DFT results

| crystal | space group | case | method | remark | result |
|---|---|---|---|---|---|
| Mg4HgS5 | R3m | - | r²SCAN | the crystal is unstable | S release energy relative to solid S 0.10 eV per S atom |
| CuKS4Y2 | #63 | - | HSE06 | - | calculated energy gap 1.94 eV |
| KMgP | #129 | - | diffusion Monte Carlo on cohesion (with LDA's fixed nodes) | - | E_coh (DMC) 2.75 eV per atom |
| AgAl2LiSe4 (100) | #82 | - | r²SCAN | - | surface energy per unit area 0.61 J/m2 |
| FePd6Ta (113) | #123 | - | r²SCAN | - | surface energy per unit area 1.84 J/m2 |
| C2CaNi | #38 | double counting: fixed, bands: pbesol, kelvin: 600 | PBEsol+DMFT at 600 K with a fixed double counting, paramagnetic | - | energy gap from paramagnetic DMFT 0.0 eV; DMFT mass enhancement 1.16; coefficient of the T-linear electronic heat capacity per formula unit in DMFT 1.3 mJ/(mol K²); long-lived local magnetic moment (DMFT) 0.02 μB; DMFT instantaneous local magnetic moment 1.006 μB |
| lithium gadolinium double molybdate | #13 | - | r²SCAN+U | the magnetic order is undecided | maximum on-site magnetic moment 6.84 μB; magnetization 0.00 T; energy advantage of parallel spin alignment over the best alternative arrangement 0.0 meV per magnetic atom |
| Fe3Ta4 (10-13) | #191 | - | r²SCAN | - | surface energy per unit area 2.89 J/m2 |
| ordered K1.5Li1.5P | #166 | - | r²SCAN | - | ρ_calc 1.56 g/cm3; energy above the lowest-energy combination of other phases 33 meV/atom; crystal binding energy relative to isolated atoms 2.31 eV per atom |
| Ruddlesden-Popper distrontium titanate | - | - | r²SCAN+rVV10 | - | modulus of elasticity in shear 84 GPa; Young's modulus 212 GPa |
| Al2Ga4O9 | #2 | - | G0W0 from r²SCAN (with r²SCAN's spin-orbit coupling added) | - | calculated Eg^dir (G0W0+SOC) 5.82 eV; calculated difference between the direct and fundamental band gaps (G0W0+SOC) 0.05 eV |
| MgCdZn2S4 | I-42m | - | r²SCAN | - | ρ_calc 3.80 g/cm3; energy above the lowest-energy combination of other phases 23 meV/atom; crystal binding energy relative to isolated atoms 3.27 eV per atom |
| Bi12O20Zr | #197 | - | r²SCAN | - | cell volume per atom 16.4 A^3/atom |
| Ca2RuH6 | Fm-3m | - | r²SCAN | - | bulk modulus K 61 GPa |
| O4SnV | #2 | - | r²SCAN+U | - | ΔHf -2.17 eV per atom |
| Cu2GaSr (10-14) | #166 | - | r²SCAN | - | work function Φ 3.17 eV |